| compound | space group | case | theory | remark | result |
|---|---|---|---|---|---|
| TlInS2-II | R-3m, No. 166 | neutral Tl-site vacancy (VTl), 28-atom host supercell, chemical potentials taken from the elemental phases | optB86b-vdW | doubtful: it includes the strain energy of another functional's geometry | defect formation energy 1.11 eV |
| AlGaSb2 | Cm | - | r²SCAN | - | CBM effective mass 0.09 m₀ |